DFT results

PbGeSi6C6Sn2 (Pm) | PET-OMAD-S (machine-learned potential) | formation energy: 0.37 eV/atom